Task: estimate the transition-state theory on optB88-vdW//r²SCAN+rVV10 result for the reaction Ru(acac)2(CO)2 → C12H13O6Ru* + H* (by C-H scission; Ru(acac)2(CO)2 = bis(acetylacetonato)dicarbonylruthenium) on bare Ru(0001) (1.57 nm² cell, gas at 10 Pa) (remark: r2SCAN+rVV10 missed its lab check on sticking probabilities; assumes that the H is carried off; the adsorbed molecule has a nearly broken bond; with estimated vibrations).
Answer: log10 of the net rate per site in s⁻¹, ignoring competing reactions (150 °C) 3.3, log10 of the net rate per site in s⁻¹, ignoring competing reactions (250 °C) 4.0, log10 of the net rate per site in s⁻¹, ignoring competing reactions (350 °C) 4.0 and log10 of the net rate per site in s⁻¹, ignoring competing reactions (450 °C) 4.0

Task: estimate the r²SCAN+rVV10 result for the reaction Ge2H6(g) + H* → GeH3* + GeH4(g) (exchange with a surface group; the molecule's Ge atom gives one of its own H atoms to the leaving group, and takes the surface's) at a surface Si atom on Si(111):H (cell cross-section 1.15 nm² parallel to the surface) (remark: the saddle covers only part of the step).
Answer: zero-point correction to the activation barrier (from the adsorbed state) -0.08 eV and zero-point correction to the transition-state energy (relative to the separated reactants) -0.06 eV

Task: estimate the scalar-relativistic r²SCAN result for a free pair of neutral chlorine and hafnium atoms (lowest-energy state found, ratio of the interatomic potential to the unscreened nuclear repulsion) (remark: not checked against measurements).
Answer: screening function (0.3 Å apart) 0.122, screening function (0.35 Å apart) 0.0949, screening function (0.4 Å apart) 0.0751, screening function (0.45 Å apart) 0.0595, screening function (0.5 Å apart) 0.0473 and screening function (0.6 Å apart) 0.0308

Q: What does ωB97M-V//PBE0-D3(BJ) give for the gas-phase reaction Pt(MeCp)Me3 + NH3 → PtMe3(NH2) + MeCpH (remark: not checked against measurements)?
A: The reaction enthalpy at 298 K is 171.1 kJ/mol, the Gibbs energy of reaction at 298 K and 1 bar is 158 kJ/mol, the Gibbs energy of reaction at 500 K and 1 bar is 149 kJ/mol and the Gibbs energy of reaction at 700 K and 1 bar is 139 kJ/mol.

Task: estimate the ωB97M(2)//PBE0-D3(BJ) result for the gas-phase reaction TiCp2Cl2 + H2 → TiCp2HCl + HCl (remark: not checked against measurements).
Answer: reaction enthalpy at 298 K 110.9 kJ/mol

Task: estimate the RPBE ΔSCF on r²SCAN+rVV10 geometries result for an O atom (bonded to 2 H, and to Mo of the surface) of intact adsorbed H2O on O(2×1)/Mo(110) with threefold-hollow adsorption at θ_O = 0.5 (coverage 0.89 × 10¹⁴ cm⁻²) (remark: not checked against measurements).
Answer: core-level O 1s binding-energy shift (relative to O bonded to 2 H in gaseous H2O, after adding the adsorbate-free surface's work function) -1.16 eV

Q: What does r²SCAN+rVV10 give for Hf0.5Zr0.5O2 (Pca2₁) doped with Ce at 25% of the cation sublattice (fully relaxed, one Hf12Zr12Ce8O64 SQS, uniform shift-across (SA) switching path through Pbcm, O passing through the cation planes) (remark: not checked against measurements)?
A: The switching barrier is 137.9 meV per formula unit, the energy of the reversed state relative to the start, with the dopants left in place is 2.0 meV per formula unit and the spontaneous polarization (half the charge switched along c) is 76.5 μC/cm².

Task: estimate the LAK on r²SCAN geometries result for an O atom (bonded to 4 In; 2.85 Å from the defect) at an O vacancy holding two H (charge 0; as two H on metals; the missing O was bonded to 3 In and 1 Ga; nearest metals Ga at 1.8 Å, In at 2.3 Å, In at 2.7 Å, In at 2.7 Å and In at 3.4 Å) in amorphous In-Ga-Zn-O (In:Ga:Zn = 3:1:1) (remark: such values missed their lab check; a learned potential made the glass; the sign means little, as η is near 1).
Answer: quadrupole coupling C_Q of ¹⁷O -1.71 MHz

Q: What does r2SCAN give for aluminum in Fm-3m (tensile axis [100], superimposed isotropic tension held at 2 GPa, remaining stresses relaxed, with the hydrostatically expanded crystal as the stress and strain reference) (remark: past the first instability in r2SCAN)?
A: The transverse strain (perpendicular to the load and to [010], at 35% tensile strain) is -4.1 %.

Task: estimate the ωB97M-V/SMD//B3LYP-D4 result for the first intermediate in the aqueous cleavage of the B-N bond of B(OH)2-NHB(NH2)2 (a cluster model of boron nitride) by water (helped by H3PO4) (3 further explicit waters, etchant at 1 mol/L, associative path; at this point: adduct).
Answer: B-N Wiberg bond order (bond to the leaving group) 0.62, intrinsic atomic orbital charge on the central B 0.89 e and intrinsic atomic orbital charge on the leaving N -0.73 e

Task: estimate the ωB97M-V//ωB97X-D3(BJ) result for the gas-phase dissociation tfac → CH3C(O)CHCO + CF3 (parent molecule: the neutral radical of the trifluoroacetylacetonato ligand) (remark: not checked against measurements).
Answer: bond dissociation energy at 0 K 1.22 eV

Q: What does r²SCAN+rVV10//rev-vdW-DF2 give for the reaction Si3H8* → SiH3SiH2SiH2* + H* on Mo/Si-terminated tetragonal MoSi2(110) (remark: the same calculation in rev-vdW-DF2 missed its lab check; it probably has a faster way to split)?
A: The energy of the transition state relative to the gas-phase reactant is -2.39 eV.